Calculated properties

Formula	Method	Remark	Result
NbIr on SiGe(001)	r²SCAN	-	interface energy 0.34 J/m²
interface of ZnS0.9375Se0.0625 with ZnS0.75Se0.25, (001) orientation, at the in-plane lattice constant of ZnS0.9375Se0.0625	HSE06 with spin–orbit coupling	-	electron barrier from the first layer into the second -0.043 eV; hole barrier from the first layer into the second -0.219 eV; theoretical first layer's gap 3.275 eV; theoretical second layer's gap 3.013 eV
tetragonal KAgO(110) deposited on orthorhombic InPO4(010)	r2SCAN+rVV10 with HSE06 band edges	-	valence offset (film less substrate) 3.08 eV; conduction offset (film less substrate) 1.51 eV
hexagonal Hf(0001)/tetragonal TlInTe2(100) stack	r2SCAN+rVV10 with HSE06 band edges	this method failed a lab check: a barrier's change between two metals on one substrate	electron barrier 0.11 eV; hole barrier 0.80 eV